Calculated properties

tetragonal Hf3 Ir2 Ru4 Sc3 in P4/mmm, no. 123
functional: DFT (PBEsol)
remark: without LO-TO splitting
top optical phonon: 301 cm-1

bromoform (CHBr₃) in P6₃, no. 173, at a pressure of 8 GPa
functional: DFT-LDA
calculated band gap: 2.7 eV

Ag4MoTe4 in I-42m
functional: HSE06 hybrid DFT
largest spin moment on one atom: 1.851 μB

triclinic Al1 Ga1 Mg1 S3 Se1 in P1, no. 1
functional: r2SCAN meta-GGA
volume: 23 Å³/atom